NbVO5 in Ama2 (+1.2% biaxial strain parallel to (001)) was studied in DFT-PBEsol, where its volume per atom equals 20.3 Å^3/atom.
Al2CO in P-4m2 was studied in DFT-PBEsol (remark: doubtful), where its ε(0) equals 11.6.
B2 CoGa (+3% biaxial (111) strain at constant perpendicular cell length) was studied in DFT-HSE06 (remark: without LO-TO splitting), where its top zone-centre optical mode equals 234 1/cm.
Within PET-OMat-S (machine-learned potential), Hf2CrN in Immm (in the unit cell of Hf2TiN) (remark: without LO-TO splitting) is found to have a top zone-centre optical mode of 520 1/cm.